Computed values

compound, space group, method, enthalpy of formation [eV per atom]
ordered In4.5Ga0.5Sn, Pmmm, r2SCAN, 0.06
Ba3(CN2)2, Immm, r2SCAN, -0.80
Mg3Cd2O4(OH)2, P-3m1, r2SCAN+rVV10, -2.02
La2Pd7Al12, P-6, r2SCAN, -0.81
Ba4AgAuO, Cmcm, r2SCAN, -1.05
Ca2AgTaO6, P21/m, r2SCAN, -2.50
SrFe2Al10, Cmcm, r2SCAN, -0.21
Li5Ce5Si4N12, P-4b2, r2SCAN, -1.38
Ba3As2S8, R-3m, r2SCAN+rVV10, -1.29
Mg3SnN, Pm-3m, r2SCAN, -0.49
Sr3CrV2O9, P-3m1, r2SCAN+U, -2.89
Pt4Zn, I4/m, r2SCAN, -0.26